Computed values

Sc₃Cu₂Ag(103) surface in P4/mmm by r2SCAN+rVV10 => work function 3.70 eV
Sc₆CoRu₅(112) surface in Immm by r2SCAN => work function 3.69 eV
CaLa₄N₄(101) surface in I4/m by PBEsol => work function 2.36 eV
beta-PdZn(110) surface in P4/mmm by r2SCAN => work function 4.40 eV
Ca4In2O in I41/amd, (101) surface by r2SCAN+rVV10 => work function 2.77 eV
ScZr₂N₂(103) surface in Immm by r2SCAN => work function 2.90 eV
AgSn₂Sb₃(001) surface in Immm by r2SCAN => work function 4.48 eV
Ag₂CuSnS₄(102) surface in I4̄2m by r2SCAN+rVV10 => work function 5.71 eV
MgPd₂Ag(114) surface in I4/mmm by r2SCAN => work function 4.38 eV
ZrNi4As2 in P42/mnm, (211) surface by r2SCAN+rVV10 => work function 4.57 eV
Li₂RhGa(110) surface in F4̄3m by PBEsol => work function 3.73 eV
Hg₂InBr(010) surface in Cmcm by r2SCAN+rVV10 => work function 3.79 eV
Lu₂Fe₃Al(101̄7) surface in R3̄m by r2SCAN => work function 3.49 eV
MgNi₂Sb(213̄0) surface in P6₃/mmc, no spin by r2SCAN => work function 4.44 eV
V2Ru3In in P-3m1, (10-11) surface by r2SCAN => work function 4.11 eV
YMnSi(001) surface in P4/nmm, no spin by r2SCAN+rVV10 => work function 3.16 eV
MnPd₂(010) surface in Cmmm by r2SCAN => work function 4.50 eV
Mg₁₇Al₁₂(100) surface in I4̄3m by r2SCAN => work function 3.98 eV
Bi3Sb in R-3m, (0001) surface by r2SCAN+rVV10 => work function 4.14 eV
Zr3O2 in R-3c, (11-23) surface by r2SCAN => work function 3.40 eV
SrBi₂(112̄) surface in P2₁/m by r2SCAN+rVV10 => work function 3.73 eV
L12 NiPt₃(221) surface in Pm3̄m by r2SCAN => work function 5.18 eV
SrPd₄Si₄(001) surface in I4/m by r2SCAN => work function 4.44 eV
Nb4Ru in C2/m, (010) surface by r2SCAN => work function 4.39 eV
Ho5ZnIn4 in P4/mmm, (112) surface by r2SCAN => work function 3.71 eV
Y3Mg2Pd3 in P63/mcm, (10-12) surface by r2SCAN => work function 3.30 eV
Ti₃NiC(011) surface in Cmcm, no spin by r2SCAN => work function 3.95 eV
TaNi₅(151) surface in Cmmm, no spin by r2SCAN => work function 4.73 eV
Zr6ON in R32, (10-14) surface by r2SCAN => work function 3.34 eV
tetragonal PtO(110) surface by r2SCAN => work function 6.19 eV
ZrPd₂Cu(012) surface in Pmmn by r2SCAN => work function 4.57 eV
ThHg₂(101̄2) surface in P6₃/mmc by r2SCAN => work function 3.71 eV